First-principles data

AgInTe2 in Pmc21 was studied in PBE, where its magnetic moment per atom equals 0.00 μB/atom.
Na2AgSb in No. 63 was studied in r2SCAN, where its E_form equals -0.45 eV per atom.
Within G0W0 with the Wannier-Mott model (from r²SCAN), Tl3(BH4)Br2 in No. 156 is found to have a lowest direct exciton energy (G0W0+BSE) of 4.12 eV.
Within r2SCAN, CuZnSe2 in No. 122 is found to have an E_form of -0.47 eV per atom.
Heusler HoPd2Pb was studied in r2SCAN, where its r2SCAN full-QHA average linear CTE at 300 K equals 29.2 ppm/°C and its proportion of the positive part of the thermal expansion coefficient α at 300 K cancelled by phonons with Grüneisen parameter γ < 0, from the r2SCAN functional equals 0.0 %.
Within r²SCAN+rVV10, YSCl in No. 59 is found to have an E_b (lowest exciton, electronic + ionic screening) of 0.1476 eV, a phonon-screened radius of the lowest exciton of 6.7 Å, a relative reduction in the lowest exciton's binding energy due to phonon screening of 47 % and a 90th-percentile phonon energy weighted by contribution to ionic screening of 46 meV.
Within r2SCAN, CeNiSi2 in Cmcm is found to have a largest atomic magnetic moment of 0.64 μB, a saturation magnetization of 0.00 T, an absolute value of the spin polarization at E_F of 0.0 % and an energy gain of the FM state over the most stable alternative spin configuration of -14 meV per magnetic atom.
Within r2SCAN, YAu9 in P4/m is found to have a mean atomic volume of 18.4 Å³ per atom.
Within r²SCAN+rVV10, Y3H2 in P63/mmc is found to have a magnetic moment per atom of 0.00 μB/atom.
LiOsAl2 in No. 225 was studied in anisotropic Eliashberg theory in PBEsol, where its T_c obtained by solving the anisotropic Eliashberg equations equals 0.3 K.
Within HSE06, PbSnGe2Te4 in No. 160 is found to have a calculated bandgap of 0.69 eV.
Sn6SiO8 in No. 216 was studied in a calculation of effective masses (r²SCAN on HSE06's structure, without spin-orbit coupling), where its hole effective mass in the lightest direction equals 1.48 mₑ, its effective hole mass m_h* along the direction of largest mass equals 1.48 mₑ, its splitting between the top two valence bands at the VBM equals 1.22 eV, its smallest splitting between the lowest and next conduction bands near the conduction band minimum equals 1.18 eV and its minimum splitting between the top two valence bands near the VBM equals 0.00 eV.
YCBr in C2/m was studied in PBEsol, where its magnetic moment per atom equals 0.00 μB/atom.
InOI in No. 59 was studied in r2SCAN, where its m*_DOS,e equals 0.23 mₑ, its smallest principal value of the conduction-band effective mass tensor equals 0.20 mₑ, its electron effective mass in the heaviest direction equals 0.29 mₑ, its splitting between the lowest and next conduction bands at the conduction band minimum equals 2.23 eV, its hole density-of-states effective mass equals 3.55 mₑ and its hole effective mass in the lightest direction equals 0.39 mₑ.
LuRuB2 in Pnma (wavelength: 633, thickness: 10) was studied in r²SCAN, from the optical spectrum, where its intraband plasma frequency equals 2.20 eV.
Heusler ScPd2Al in No. 225 was studied in r²SCAN, from the optical spectrum, where its intraband plasma frequency equals 5.94 eV.